compound  space group  method  E_form [eV/atom]  lab value
Ni7Fe2S8  R-3m  r²SCAN  -0.48  -
HfWTe  #129  r2SCAN+rVV10  -0.33  -
Be₃Al₂Th₃O₁₂  #230  r²SCAN  -3.44  -
K₂BaNi₃O₆  #2  r2SCAN+U  -1.48  -
ErCl3  C2/m  r2SCAN+rVV10  -2.67  ErCl3 (γ): formation enthalpy = -231.8 kcal/mol, or -2.513 eV/atom (298 K)
Zn(NO₂)F₃  #176  r2SCAN+rVV10  -1.34  -
CuAlGeSiAs₄  #7  HSE  -0.22  -
RhGa₆  #68  GGA-PBEsol  -0.26  -